DFT-LDA gives CLa$_2$Mn$_2$Si$_2$ (space group C2/m, no. 12) (remark: doubtful: it includes the strain energy of another functional's geometry) a formation enthalpy of -0.54 eV/atom.

EV93 gives C$_{16}$H$_8$N$_2$ (space group P$\bar{1}$, no. 2) (under 4 GPa) a m$_h$* (harmonic average over directions) of 2.051 m0.